{"formula": "HgCdSTe", "sg": "R3m, rhombohedral", "case": "biaxially strained by -1% in the (0001) plane", "xc": "r²SCAN", "lattice constant a [Å]": 4.378, "lattice constant c [Å]": 21.82, "density [g/cm³]": 6.503, "mean distance to the nearest neighbour [Å]": 2.619, "shortest distance from Hg to its first shell of neighbours [Å]": 2.644, "longest distance from Hg to its first shell of neighbours [Å]": 2.818}
{"formula": "CaMgY2O8", "sg": "Cm, monoclinic", "xc": "r²SCAN", "lattice constant a [Å]": 13.65, "lattice constant b [Å]": 3.672, "lattice constant c [Å]": 6.567, "density [g/cm³]": 3.997, "mean distance to the nearest neighbour [Å]": 1.886, "β of the conventional cell [°]": 110.9}
{"formula": "Zr4N3", "sg": "Cmmm, orthorhombic", "case": "biaxially strained by +2.4% in the (001) plane", "xc": "r²SCAN", "lattice constant a [Å]": 6.634, "lattice constant b [Å]": 9.388, "lattice constant c [Å]": 3.213, "density [g/cm³]": 6.753, "mean distance to the nearest neighbour [Å]": 2.284, "shortest distance from N to its first shell of neighbours [Å]": 2.264}
{"formula": "Ir4CoAl5", "sg": "P4/mmm", "case": "-1.2% biaxial strain in the (001) plane", "xc": "r²SCAN", "lattice constant a [Å]": 2.934, "lattice constant c [Å]": 15.02, "density [g/cm³]": 12.37, "mean distance to the nearest neighbour [Å]": 2.542, "shortest distance from Ir to its first shell of neighbours [Å]": 2.565, "longest distance from Ir to its first shell of neighbours [Å]": 3.058}